{"compound": "Sc₈Ti₇N₁₄", "space_group": "P-1", "method": "r²SCAN", "shear modulus [GPa]": 168, "elastic modulus [GPa]": 405}
{"compound": "Ga3Al5N8", "space_group": "I-43m", "method": "r²SCAN", "shear modulus [GPa]": 124, "elastic modulus [GPa]": 310}
{"compound": "CsNa₂Ba₂H₅I₂", "space_group": "I4/mmm", "method": "r²SCAN", "atomic volume [Å3/atom]": 24.7}
{"compound": "Co₈Se₃S₁₃", "space_group": "Pm", "method": "r²SCAN", "magnetic moment [μB/atom]": 0.33}